{"compound": "ErPtSi (201) surface", "space_group": "Pnma, #62", "method": "r²SCAN", "surface energy [J/m²]": 1.57}
{"compound": "Ir2InB2", "space_group": "I4/mmm, #139", "method": "r²SCAN", "volume [Å³ per atom]": 12.6}
{"compound": "Li2HgSnSe4 (112) surface", "space_group": "I-42m, #121", "method": "r2SCAN+rVV10", "surface energy [J/m²]": 0.57}
{"compound": "SrCaSn2O6", "space_group": "P4/mmm", "method": "r²SCAN", "formation energy [eV per atom]": -2.39}
{"compound": "InVO3", "space_group": "Pnma, #62", "system": "start: r²SCAN", "method": "spin-polarised G0W0 from r2SCAN", "margin from the conduction edge up to the lowest empty d level by G0W0 from r2SCAN [eV]": 0.58}
{"compound": "Ni3AlO6", "space_group": "P-3m1, #164", "method": "r²SCAN", "density [g/cm³]": 5.07, "cohesive energy [eV/atom]": 5.04, "states at Fermi level [per eV per atom]": 0.19}
{"compound": "MnPd7", "space_group": "Fm-3m, #225", "method": "r²SCAN", "bulk modulus [GPa]": 175}
{"compound": "CaMn2O4", "space_group": "Pbcm, #57", "method": "r2SCAN+U", "formation energy [eV per atom]": -2.47}
{"compound": "La2AgAuCd (120) surface", "space_group": "Cmmm, #65", "method": "r²SCAN", "surface energy [J/m²]": 0.86}
{"compound": "Gd2O3", "space_group": "Ia-3", "method": "HSE", "computed band gap [eV]": 5.15, "observed": "band gap 5.3 eV (approximate)"}
{"compound": "NdVGe3", "space_group": "P63/mmc", "method": "r²SCAN", "volume [Å³ per atom]": 19.2}
{"compound": "LaPdBi", "space_group": "F-43m, #216", "method": "r2SCAN+rVV10", "density [g/cm³]": 9.23, "energy above competing phases [meV/atom]": -83, "cohesive energy [eV/atom]": 4.83}
{"compound": "Ag6Al5 (601) surface", "space_group": "Cm, #8", "method": "r²SCAN", "surface energy [J/m²]": 0.75}
{"compound": "Mg3MnS4 (331) surface", "space_group": "P-43m, #215", "method": "r²SCAN", "remark": "may be polar", "surface energy [J/m²]": 0.84}
{"compound": "(H3O)I", "space_group": "R3m, #160", "method": "r2SCAN+rVV10", "bulk modulus [GPa]": 10}
{"compound": "Ga2SnGeS6", "space_group": "Fdd2, #43", "method": "G0W0 with spin-orbit coupling", "computed band gap [eV]": 2.56}